DFT results

Q: What does hybrid DFT (HSE06) give for substitutional scandium on the aluminum site adjacent to substitutional beryllium on the aluminum site in wurtzite aluminium nitride (#186) (charge 0, spin 1/2, about C1 symmetry, nucleus: N with 3 Al at 1.88 to 1.89 Å, with the most spin)?
A: The ¹⁴N HFC principal value Aii (lowest in magnitude) is -12.8 MHz, the intermediate-magnitude principal value of the ¹⁴N hyperfine tensor is -12.8 MHz, the principal ¹⁴N hyperfine coupling constant of largest magnitude is 93.9 MHz and the part of the ¹⁴N hyperfine constant a_iso due to core-electron spin polarization is -35.3 MHz.